DFT results

We ran PET-MAD-S 1.6 (machine-learned potential) on RuGe [Pnma] and found that its volume per atom is 14.8 Å^3/atom.